Computed values

Sc2GaAs (Cmcm); r²SCAN; colour CIELAB (L*): 74; colour CIELAB (a*): -1; colour CIELAB (b*): 3; colour CIELAB (C*): 3
La12InSi6 (Im-3); r²SCAN; calculated band gap: 0.00 eV
TlYIn2I6 (R3); r2SCAN+rVV10; energy above hull: 64 meV/atom; cohesive energy: 3.02 eV/atom; density: 4.82 g/cm³; formation energy with spin-orbit coupling: -0.913 eV/atom
C10H8CaO11Zn (P2/c); r2SCAN+rVV10; mean electron effective mass: 2.80 m_e